At the HSEsol level, Mn5Fe (Cm, monoclinic) (+0.8% biaxial strain parallel to (100)) shows a calculated electronic band gap of 0.00 eV.

At the HSE06 level, AuRhGeS4 (Imma) (-2.25% biaxial strain in the (100) plane) shows a V/N of 17.9 Å³ per atom.

According to r2SCAN+D3(BJ), Hf2SnS5Se (P3m1, trigonal) has an a-axis length of 3.653 Å, a unit-cell edge length c of 17.83 Å, a ρ_calc of 5.760 g/cm^3 and a mean nearest-neighbor separation of 2.560 Å.

At the HISS level, R-phase BFO (-2% biaxial strain parallel to (11-20)) (remark: doubtful) shows a directionally averaged hole effective mass (harmonic mean) of 1.774 m_0.

At the MACE-MPA-0 (machine-learned potential) level, Ni10Au2In3Bi (Pmmm, orthorhombic) shows a V/N of 14.3 Å³ per atom.

At the GW (G₀W₀@HSE06) level, zinc(II) selenide (I-43m, cubic) shows a calculated electronic band gap of 3.39 eV. Experimentally, ZnSe (cubic, F-43m) has a band gap of 2.67 eV (300 K).

According to r²SCAN, UCoGa5 (P4/mmm) has a ΔH_f of -0.31 eV per atom.

According to r2SCAN+rVV10, Zr2HfS2Se4 (P3m1) (+0.75% biaxial strain in the (0001) plane) has a median energy of optical excitations of 3.729 eV, an energy difference ΔE with respect to the unstrained lattice of 1.216 meV/atom and an average in-plane normal stress (+ tensile, − compressive) of 1.108 GPa.

According to HSE06, LuIn2 (P6/mmm) has an electronic density of states near the Fermi level (within about 0.2 eV) of 0.345 states/eV per atom and a mean Fermi velocity ⟨v_F⟩ of 7.083 10⁵ m/s.

At the r²SCAN level, La3YAu4Si4 (C2/m, monoclinic) shows an avg. NN distance at the Si site (3 neighbors) of 2.506 Å.

According to mTASK, rocksaline MgMoN2 has a calculated electronic band gap of 0.97 eV.

At the PBEsol level, Pb2Cd2SnSe5 (P-1, triclinic) (remark: doubtful: the gap is so narrow that the bands may be inverted) shows a directionally averaged hole effective mass (harmonic mean) of 0.325 m_0.

At the PET-OMat-S (machine-learned potential) level, V3CuN (Pm-3m) shows a V/N of 11.8 Å³ per atom.

At the HSEsol+SOC level, ZrCdAl2 (P4/mmm, tetragonal) shows an electronic density of states near the Fermi level (within about 0.2 eV) of 0.212 states/eV per atom, a mean Fermi velocity ⟨v_F⟩ of 9.562 10⁵ m/s, an arithmetic mean of the Voigt and Reuss shear moduli of 75.20 GPa, a Young's modulus (Voigt–Reuss–Hill average) of 183.4 GPa, an elastic constant C11 of 205.0 GPa and an elastic constant C12 of 69.33 GPa.

At the r²SCAN level, CuGaSTe (Cc, monoclinic) shows a directionally averaged hole effective mass (harmonic mean) of 0.288 m_0, an arithmetic mean of the Voigt and Reuss shear moduli of 33.11 GPa, a Young's modulus (Voigt–Reuss–Hill average) of 85.36 GPa, a ν (Hill average) of 0.289 and a longitudinal wave velocity of the polycrystalline aggregate of 4.554 km s⁻¹.

At the r2SCAN+D3(BJ) level, WMo2TiSe8 (P3m1, trigonal) shows a V/N of 20.8 Å³ per atom.